r2SCAN gives K1 Na1 Sc1 Te4 Y1 (P2/m, No. 10) a mean atomic volume of 32.7 A^3/atom.

HSE06 predicts that Co1 O6 Pb1 Ru1 (P312, No. 149) (at 8 gigapascals) has a mean atomic volume of 10.5 A^3/atom.

r2SCAN+D4 predicts that Sr3CdIn2 (P4/mmm) has a mean atomic volume of 33.0 A^3/atom.

PBEsol predicts that Ga1 O4 Ta1 (Cmmm, No. 65) has a mean atomic volume of 10.9 A^3/atom.